Simulation summary

## bare Pt(111) slab, surface Pt atom (bonded to 9 Pt, and to C of the adsorbate; 0.3 Å above the adsorbate-free surface's top heavy atom) beside the adsorbed product of the step SiMe3* → SiMe2* + Me* (earlier: SiMe3(NMe2) dissociates at its bond to NMe2), coverage 0.94 per nm²
RPBE ΔSCF on r2SCAN+rVV10 geometries results
remark: its lab check passed, but had no case like this; the program warned about the relaxation's electronic state; the product may have lower forms
BE(Pt 4f7/2) relative to the Fermi edge with single-line experimental calibration: 71.47 eV
ΔEB(Pt 4f7/2) relative to the substrate line: 0.41 eV

## reaction SiH2Cl2* → SiH2Cl* + Cl* on Si-terminated IrSi(011) (axes b < a < c) precovered with 4.4 PF3 per nm², 1.57 nm² cell
rev-vdW-DF2 results
dTS(Cl-Si), breaking bond: 2.17 Å
imaginary frequency of the transition state (magnitude, rigid slab): 76 1/cm
net atomic Bader charges summed over the adsorbate in the transition state: -0.17 e
ZPE correction to Ea,fwd: -0.04 eV

## amorphous Ga-Zn-O with Ga:Zn = 1:2, Zn atom (bonded to 4 O; 3.85 Å from the defect) at an O vacancy (charge +2; the missing O was bonded to 1 Ga and 2 Zn; nearest metals Zn at 2.1 Å, Zn at 2.1 Å, Ga at 2.5 Å, Zn at 2.9 Å and Zn at 3.3 Å)
r2SCAN results
remark: such values missed their lab check; a learned potential made the glass; includes a lasting rearrangement of the glass
QCC C_Q for Zn-67: 25.7 MHz
EFG asymmetry parameter η: 0.28

## TiN(111), with a full layer of NH in the places of the next N, O atom (bonded to Ti of the surface; accepting an H bond from N) of reacted O3 (split into HO2 (with H from the slab, on Ti) and O (on Ti)), coverage 1.08 per nm²
r2SCAN+rVV10 results
remark: an idealized termination; other products may be lower
bond length between adsorbate O and surface Ti: 1.66 Å
H-to-acceptor distance in the hydrogen bond received from nitrogen: 1.85 Å
vertical position with respect to the top non-H surface atom prior to adsorption: 2.3 Å

## monoclinic ZrO2, complex of a magnesium-for-zirconium substitution and a silicon-for-zirconium substitution, charge -1, spin 1/2, about C1 symmetry, nucleus: O with 3 Zr at 2.09 to 2.17 Å, 2.71 Å from the atom with the most spin
r2SCAN on HSE06 geometries results
remark: this charge is never the stable one; in a test radical the isotropic part was over 25% off the all-electron value
isotropic ¹⁷O hyperfine constant A_iso: -10.0 MHz
A_dip(¹⁷O) (A∥ = A_iso + 2A_dip): -8.04 MHz

## amorphous Ga-Zn oxide (Ga:Zn = 2:1), Zn atom (bonded to 4 O; 3.95 Å from the defect) at interstitial H (charge -1; as H on metal; nearest metals Ga at 1.6 Å, Zn at 1.8 Å, Ga at 2.9 Å, Ga at 3.2 Å and Zn at 3.2 Å)
LAK on r2SCAN geometries results
remark: such values missed their lab check; a learned potential made the glass; usually not the lowest form at this charge
QCC C_Q for Zn-67: -25.1 MHz

## β-Si3N4(0001) with 6.0 NH2 and 6.0 NH per nm², band of the twist of NH2 bonded to two Si (one mode per cell) at the reacting site after the step N-MoCl4* + NH3 → N-MoCl3(NH2)* + HCl (earlier: MoCl5 binds at N-H and loses Cl as HCl; one surface proton had also moved), 1.5 nm² cell
r2SCAN+rVV10 results
remark: not checked against measurements; the product may have lower forms
out-of-plane IR intensity per cell: 5.8 km/mol

## Al/Nb(110), single adatom at a close-packed step
transition-state theory on r2SCAN+rVV10 with PBEsol's prefactor results
remark: this method missed its lab check on barriers; the program warned about an electronic state; the slab's magnetism may be an artefact
intralayer hop rate per path on the terrace, 25 °C: 1.2e+08 s⁻¹
intralayer hop rate per path on the terrace, 100 °C: 9.6e+08 s⁻¹
intralayer hop rate per path on the terrace, 250 °C: 9.8e+09 s⁻¹
intralayer hop rate per path on the terrace, 400 °C: 3.6e+10 s⁻¹

## pseudomorphic Al0.25Ga0.75N on GaN(0001), N atom (bonded to 1 H at 1.00 Å and 3 Ga at 1.96 Å; bonded to the added H; 3.9 Å into the GaN from the interface at the Ga face (0001) of GaN) at interstitial H (charge +1; 5.0 Å into the GaN from the interface at the Ga face (0001) of GaN) in a stack
HSE06 ΔSCF results
remark: atoms' shifts narrowly missed their lab check; one small model of the interface; the alloy is an ordered stand-in
N 1s BE shift (reference: mean line position inside defect-free GaN): 1.29 eV

## hexagonal GaN, complex of an indium-for-gallium substitution and the fluorine interstitial, charge 0, spin 1/2, about C1 symmetry, nucleus: Ga with 4 N at 1.93 to 1.99 Å and 1 F at 2.01 Å, 1.99 Å from the atom with the most spin
PBEsol on HSE06 geometries results
remark: this charge is never the stable one
nuclear quadrupole coupling constant (NQCC) of gallium-69: -16.1 MHz
integrated spin magnetization in the atom's Voronoi volume: -0.006 electrons

## bare Co(0001), Ga atom (in ClGa; bonded to Cl, and to 3 Co of the surface) of reacted GaCl3 (split into ClGa (on Co) and 2 × Cl (on Co)), coverage 1.19 per nm²
PBEsol ΔSCF on r2SCAN+rVV10 geometries results
remark: its lab check passed, but had no case like this; its calibration, in a metal, may not carry over; other products may be lower
BE(Ga 2p3/2) relative to the Fermi edge with single-line experimental calibration: 1116.56 eV

## amorphous In-Zn-O with In:Zn = 1:3, O atom (bonded to 1 In and 3 Zn; 3.61 Å from the defect) at an O vacancy with one H 2.5 Å away (charge -1; as H on metal; the missing O was bonded to 1 In and 3 Zn; the metals nearest to the vacant site are Zn at 1.5 Å, Zn at 1.7 Å, In at 2.1 Å, Zn at 2.1 Å and Zn at 3.1 Å)
r2SCAN results
remark: such values missed their lab check; a learned potential made the glass; it may ionize in a larger cell; metals trap two of the electrons, and in HSE06 such forms are almost never as stable as charge +1
oxygen-17 quadrupolar coupling C_Q: 3.11 MHz
EFG asymmetry parameter η: 0.55

## bare La2O3(0001) in its hexagonal polymorph, ordered monolayer of the phosphonic acid C10H6F17O3P (R-PO(OH)2 → RPO3H* + H*, R = 1H,1H,2H,2H-perfluorodecyl, H* on a surface anion), 3.74 molecules per nm², 2 per cell
optB88-vdW on rev-vdW-DF2 geometries results
remark: this kind of calculation missed its lab check; such changes were mostly too negative; protons moved, so the layer isn't quite the equation's product; includes a rearrangement of the surface
work function shift ΔΦ on coating (vacuum-level step, excluding band bending): 1.85 eV

## dicobalt hexacarbonyl tert-butylacetylene (CCTBA) on bare tantalum (110), coverage 0.81 per nm², reacted: split into Co2C12H9O6 (on Ta) and H (on Ta), 1 C-H bond opened
rev-vdW-DF2 results
remark: the same calculation in r2SCAN+rVV10 missed its lab check; other products may be lower
adsorption energy of the reacted state relative to the gas-phase molecule (negative if exothermic): -11.54 eV

## amorphous-phase InGaZnO4, O atom (bonded to 3 In and 1 Ga; 3.05 Å from the defect) at an O vacancy with one H 2.7 Å away (charge -1; as H on metal; the missing O was bonded to 1 In and 3 Zn; the metals nearest to the vacant site are In at 1.4 Å, Zn at 2.2 Å, Zn at 2.4 Å, Zn at 3.0 Å and In at 3.2 Å)
r2SCAN results
remark: not checked against measurements; a learned potential made the glass; metals trap two of the electrons, and in HSE06 such forms are almost never as stable as charge +1; includes a lasting rearrangement of the glass; without the cell's charged background, about 0.2 eV higher per unit of positive charge; with the core hole its sign may differ
O 1s XPS binding energy shift (initial-state approximation) referenced to the mean of all O sites in the defect-free film: -0.22 eV
initial-state ΔBE(O 1s) vs. the same atom without the defect: -0.01 eV

## amorphous In-Ga-Zn oxide (In:Ga:Zn = 3:2:1), O atom (bonded to 1 In, 1 Ga and 1 Zn; 1.46 Å from the defect) at interstitial H (charge +1; as a hydroxyl; nearest metals Ga at 2.3 Å, Zn at 2.5 Å, Ga at 2.7 Å, In at 2.7 Å and Ga at 3.0 Å)
HSE06 on r2SCAN geometries results
remark: such values missed their lab check; a learned potential made the glass
oxygen-17 quadrupolar coupling C_Q: -3.24 MHz